First-principles data

zinc-blende gallium phosphide, mercury atom occupying a gallium lattice site, charge 0, spin 1/2, about Cs symmetry, nucleus: P with 4 Ga at 2.36 to 2.37 Å, 3.76 Å from the atom with the most spin, mean of 2 alike by DD-PBE0 on HSE06 geometries (remark: probably depends on the cell's size; sensitive to the k-mesh; the isotropic part lacks core polarization) => isotropic ³¹P hyperfine coupling a 12.6 MHz, axial ³¹P hyperfine coupling b (A∥ = a + 2b) 16.3 MHz